Simulation summary

Ir (space group Fm-3m), cleavage through a sheet of Al on Ir sites in the (111) plane, 3.91 Al per nm² or 1 per 4 primitive cells of the plane, neutral cell, cut between atomic planes 2.22 Å apart | r²SCAN (remark: this method missed its lab check) | segregation energy per Al atom from the bulk to the relaxed fracture surface (negative for an embrittler): -0.04 eV | relative change in relaxed cleavage energy compared with the pristine crystal: -0.5 %
titanium mononitride (TiN) (space group Fm-3m, no. 225), cleavage along a (100) plane doped with Al at Ti sites, 2.79 Al/nm² (1 per 4 in-plane primitive cells), charge-neutral cell, cleaved between planes 2.12 Å apart, Ti and N in the outermost layer of both faces | r²SCAN+rVV10 on r²SCAN geometries (remark: not checked against measurements) | segregation energy per Al atom from the bulk to the relaxed fracture surface (negative for an embrittler): 0.15 eV | relative change in relaxed cleavage energy compared with the pristine crystal: 1.8 % | relaxed work of separation W_sep (both surfaces combined): 3.64 J/m^2